Simulation summary

* ZrVWC2 (R3m, #160): PET-OMat-S (machine-learned potential) formation energy -0.4 eV/atom
* KF (Fm-3m, #225), at 6 GPa: GW (G0W0@PBE) calculated band gap 10.6 eV; vs measured: KF (rocksalt, Fm-3m) at ambient pressure: band gap 10.9 eV (80 K, direct, Γ15(3/2)-Γ1 interband threshold, optical absorption)
* SnCN2 (R-3m, #166): r2SCAN meta-GGA density 4.064 g/cm³, mean distance to the nearest neighbour 1.568 Å, lattice constant a 3.857 Å, lattice constant c 15.11 Å, mean distance from the Sn site to its 6 nearest neighbours 2.570 Å
* cubic BP, -3% biaxial strain in the (111) plane: GW (G0W0@PBEsol) calculated band gap 1.6 eV; vs measured: unstrained BP (F-43m): band gap 2.0 eV (298 K)
* rock-salt LaSe (Fm-3m): DFT (PBE) elastic Debye temperature 245.1 K; vs measured: Debye temperature 231 K (NaCl type, calorimetric, from specific heat at helium temperatures)
* ZnTe (F-43m, #216), +3% uniaxial strain along [111], other dimensions held: GLLB-SC hole mass (harmonic mean over directions) 0.213 m_e; vs measured: unstrained ZnTe (zinc blende, F-43m): hole mass 0.6 m_e (single value)
* RuRhAgAl (F-43m, #216): MACE-MPA-0 (machine-learned potential) shear modulus (Hill average) 50.59 GPa, Young's modulus (Hill average) 137.5 GPa, elastic constant C11 214.6 GPa, elastic constant C12 137.2 GPa, elastic constant C44 60.47 GPa, Poisson's ratio (Hill average) 0.359
* ordered VTa0.5Nb0.5C2 (P4/mmm, #123): r2SCAN meta-GGA density of states within about 0.2 eV of the Fermi level 0.494 states/eV per atom, shear modulus (Hill average) 216.8 GPa, Young's modulus (Hill average) 528.9 GPa, elastic constant C11 602.8 GPa, elastic constant C12 202.1 GPa, elastic constant C13 138.0 GPa